| compound | method | remark | result |
|---|---|---|---|
| Pnma SrV2O6(100) on P63/mmc MoTe2(0001) | r2SCAN+rVV10 | - | work of separation 0.174 J/m²; shortest distance across 3.09 Å; interface dipole 1.37 eV |
| Nb3Te(100) on an AgAlS2(101) substrate | r2SCAN+rVV10 with HSE06 band edges | this method failed a lab check: a barrier's change between two metals on one substrate | electron barrier 1.39 eV; hole barrier 1.80 eV |
| SrHg(110)/rhombohedral GeTe(11-20) interface | r2SCAN+rVV10 | this method failed a lab check: work of separation | work of separation 1.25 J/m² |
| CsAgO(110)/AlP(110) interface | r2SCAN+rVV10 with HSE06 band edges | - | valence offset (film less substrate) 0.759 eV; conduction offset (film less substrate) 1.23 eV |
| La2O2Se(01-11)/MgGeAs2(110) interface | r2SCAN+rVV10 | - | work of separation 0.698 J/m²; shortest distance across 1.89 Å; interface dipole -1.43 eV |
| NbP(101)/InGaAs2(100) [zincblende (110)] interface | r2SCAN+rVV10 | this method failed a lab check: work of separation | work of separation 1.72 J/m² |
| hexagonal BN(0001)/Ba5Sb4(100) interface | r2SCAN+rVV10 | - | work of separation 0.241 J/m²; shortest distance across 3.53 Å; interface dipole -0.618 eV |
| Ag3AsS4(010)/PbTi3O7(001) interface | r2SCAN+rVV10 with HSE06 band edges | - | valence offset (film less substrate) 0.706 eV; conduction offset (film less substrate) -0.992 eV |